Computed values

[TASK] near-interface Si_In in an a-HfO2/a-In2O3 stack, 3.1 Å into the amorphous In2O3 from interface 1 (remark: one site in one model; shallow levels aren't counted; includes a wider rearrangement of the stack): most stable defect charge state with the Fermi energy at the amorphous In2O3 valence-band edge = 3 e, equilibrium defect charge in the n-type limit, E_F = E_C of amorphous In2O3 = 1 e